First-principles data

Formula; Space group; Case; Theory; Remark; Result
amorphous SiO2 with 4.1 OH/nm²; -; diethyl disulfide adsorbed, in-plane cell area 1.45 nm², pressure of the gas 10 Pa; transition-state theory on rev-vdW-DF2//r2SCAN+rVV10; "not checked against measurements; one patch of a glass that a learned potential made; the slab has a lower form"; log10 θ_mol,eq (fractional, non-reactive) at 250 °C -4.0
hexagonal lanthana; -; silicon substitutional on lanthanum, charge +1, atom: O with 1 Si at 1.68 Å and 3 La at 2.41 to 2.42 Å, 1.7 Å from the defect; r²SCAN; -; "ground-state q_Bader(O) -1.53 e; O Bader charge variation ΔQ with respect to the perfect lattice -0.17 e"
baddeleyite-type hafnia; -; complex of a fluorine substitutional on oxygen and interstitial hydrogen, charge -1, spin 1/2, on the O site with 3 Hf at a mean 2.08 Å, about C1 symmetry, nucleus: Hf with 7 O at 2.07 to 2.30 Å, 3.25 Å from the atom with the most spin; PBEsol on HSE06 geometries; "hardly checked against measurements for such a metal; this charge is never the stable one; the orbital term is left out, and may be large; the isotropic part lacks core polarization"; "¹⁷⁷Hf isotropic hyperfine parameter a_iso -2.24 MHz; axial hyperfine constant b of hafnium-177 with A∥ = a + 2b 5.37 MHz"
a rearranged form of amorphous InGaZnO4 with OH, after replacing 3.4 OH per nm² by Cl; -; 1.16 nm² cell; r2SCAN+rVV10; "a rebuilt layer, which a real surface needn't reach; one patch of a glass that a learned potential made"; E_vac(modified) − E_vac(unmodified), each relative to the potential deep in the slab 0.76 eV
gaseous RuF2(NH2)⁺; -; triplet, cation of: amidodifluororuthenium; B2GP-PLYP-D3(BJ)//ωB97X-D3(BJ); "the singlet is spin-contaminated, so the true gap is probably about twice this; spin-contaminated"; singlet energy relative to the triplet (without ZPE) 0.07 eV
gaseous ZrS; -; name: zirconium monosulfide; binary-encounter-Bethe (BEB) theory on Hartree-Fock orbitals with an ωB97M-V threshold; "not checked against measurements; its ionization threshold is unsure; Hartree-Fock's electronic state may differ from DFT's; a ground state's spin is unsure; spin-contaminated"; "ionization rate constant K_iz for Maxwellian electrons at T_e = 2 eV 1.9e-15 m³/s; ionization rate constant K_iz for Maxwellian electrons at T_e = 3 eV 9.2e-15 m³/s; ionization rate constant K_iz for Maxwellian electrons at T_e = 5 eV 3.7e-14 m³/s; ionization rate constant K_iz for Maxwellian electrons at T_e = 10 eV 1.3e-13 m³/s"
amorphous Ga-Zn oxide (Ga:Zn = 1:5); -; "O atom (bonded to 4 Zn; 3.20 Å from the defect) at an O vacancy (charge +2; the missing O was bonded to 1 Ga and 3 Zn; nearest metals Zn at 2.3 Å, Zn at 2.4 Å, Ga at 2.7 Å, Zn at 2.7 Å and Zn at 3.2 Å)"; HSE06 on r2SCAN geometries; "such values missed their lab check; a learned potential made the glass"; ¹⁷O QCC (C_Q) 2.88 MHz
amorphous phase of Na2Si2O5; -; reaction Si-O + H2O → Si-OH + H-O of one molecule with one Si-O bond, attack on Si with 4 O ligands, at one bond of length 1.57 Å selected for a low TS, leaving O attached to 1 Si and 3 Na at 92°, 100° and 147° relative to the bond; rev-vdW-DF2 on r2SCAN+rVV10 geometries; "barely checked against measurements; a learned potential made the glass; other bonds change too; probably about 0.2 eV too low, to judge by coupled cluster on molecules; the search is unsure in glasses with a metal; the attacked bond doesn't fully break"; energy of the transition state with respect to the separated reactants (free molecule and glass) 0.13 eV
surface step [AlH(Me-amd)]_ads → [AlH]_ads + [Me-amd]_ads on the Al/Ir-terminated (110) facet of IrAl; -; Me-amd: N,N'-dimethylacetamidinate; harmonic transition-state theory on r2SCAN+rVV10//rev-vdW-DF2; "the same calculation in rev-vdW-DF2 missed its lab check on barriers; a bond is so stretched that an adsorbate may be little more than its pieces"; "decadic logarithm of the forward rate coefficient in s⁻¹ at 200 °C -4.3; decadic logarithm of the forward rate coefficient in s⁻¹ at 300 °C -1.9; decadic logarithm of the forward rate coefficient in s⁻¹ at 400 °C -0.2"
ordered In0.125Al0.875N; Cm, no. 8; silicon substitutional on indium, ordered alloy; r²SCAN; -; "Si–N nearest-neighbour bond length for charge +1 1.77 Å; off-centre displacement of the Si atom at charge +1 0.02 Å"
silicon carbide (SiC); P63mc, no. 186; Ga on Si's site at the Si core of the basal 90° Shockley partial, 4H polytype, Burgers vector 1/3⟨1-100⟩, line along ⟨11-20⟩, glide plane (0001), core structure: glide set, with the double-period reconstruction, one defect per 12.3 Å of line; HSE06 on r2SCAN geometries; the same calculation in r2SCAN missed its lab check in Si; defect–dislocation binding energy for q = -1, positive for attraction 0.57 eV
diamond cubic silicon; Fd-3m, no. 227; ruthenium on a lattice site, neutral charge state; PBEsol (partly with r2SCAN force constants) + T-matrix and Boltzmann transport; "the same calculation in r2SCAN missed its lab check; from a small supercell, whose images affect the defect strongly"; "critical defect concentration for a 10% drop in κ_L at 300 K 4.5e+18 cm^-3; critical defect concentration for a 50% drop in κ_L at 300 K 1e+20 cm^-3"